r2SCAN predicts that InS (Pnnm) has a shear modulus (VRH average) of 19.86 GPa, an E$_{VRH}$ of 48.45 GPa, a ν$_{VRH}$ of 0.220, a polycrystalline longitudinal elastic wave velocity v$_{l}$ of 3.356 km s⁻¹, a shear sound speed (polycrystalline) of 2.012 km s⁻¹ and an elastic-constant Debye temperature T$_{D}$ of 227.1 K.
PET-MAD-S 1.6 (machine-learned potential) gives CsLi$_{2}$TaS$_{4}$ (#121) a shear modulus (VRH average) of 9.33 GPa, an E$_{VRH}$ of 24.99 GPa, an elastic stiffness coefficient c$_{11}$ of 41.76 GPa, an elastic stiffness coefficient c$_{12}$ of 28.29 GPa, an elastic stiffness coefficient c$_{13}$ of 15.02 GPa and an elastic stiffness coefficient c$_{33}$ of 36.93 GPa.
LDA gives Cd$_{2}$SnPbPAs$_{3}$ (#1) a shear modulus (VRH average) of 26.45 GPa, an E$_{VRH}$ of 68.96 GPa, a ν$_{VRH}$ of 0.304, a polycrystalline longitudinal elastic wave velocity v$_{l}$ of 3.887 km s⁻¹, a shear sound speed (polycrystalline) of 2.064 km s⁻¹ and an elastic-constant Debye temperature T$_{D}$ of 229.0 K.
PET-OMat-S (machine-learned potential) gives ordered In$_{0.25}$Ga$_{0.75}$Sb (#8) a shear modulus (VRH average) of 24.10 GPa, an E$_{VRH}$ of 60.52 GPa, a ν$_{VRH}$ of 0.256, a Vickers hardness (empirical model) of 3.639 GPa, a polycrystalline longitudinal elastic wave velocity v$_{l}$ of 3.712 km s⁻¹ and a shear sound speed (polycrystalline) of 2.127 km s⁻¹.
MACE-MPA-0 (machine-learned potential) gives ordered K$_{2}$Se$_{0.5}$Te$_{0.5}$ (#166) a shear modulus (VRH average) of 6.58 GPa, an E$_{VRH}$ of 16.60 GPa, an elastic stiffness coefficient c$_{11}$ of 17.63 GPa, an elastic stiffness coefficient c$_{12}$ of 6.72 GPa, an elastic stiffness coefficient c$_{13}$ of 8.34 GPa and an elastic stiffness coefficient c$_{33}$ of 24.18 GPa.
MACE-MPA-0 (machine-learned potential) predicts that Li$_{3}$GaP$_{2}$O$_{8}$ (#12) has a shear modulus (VRH average) of 49.43 GPa, an E$_{VRH}$ of 125.9 GPa, a ν$_{VRH}$ of 0.274, a polycrystalline longitudinal elastic wave velocity v$_{l}$ of 6.868 km s⁻¹, a shear sound speed (polycrystalline) of 3.835 km s⁻¹ and an elastic-constant Debye temperature T$_{D}$ of 592.0 K.
SevenNet-0 (machine-learned potential) predicts that BaZnGa$_{2}$Mg (#119) has a shear modulus (VRH average) of 10.52 GPa, an E$_{VRH}$ of 28.73 GPa, an elastic stiffness coefficient c$_{11}$ of 51.62 GPa, an elastic stiffness coefficient c$_{12}$ of 21.87 GPa, an elastic stiffness coefficient c$_{13}$ of 31.27 GPa and an elastic stiffness coefficient c$_{33}$ of 48.40 GPa.
PBEsol gives cristobalite-like boron orthophosphate (at a pressure of 8 GPa) a shear modulus (VRH average) of 66.17 GPa, an E$_{VRH}$ of 158.0 GPa, an elastic stiffness coefficient c$_{11}$ of 170.0 GPa, an elastic stiffness coefficient c$_{12}$ of -14.03 GPa and an elastic stiffness coefficient c$_{13}$ of 82.14 GPa.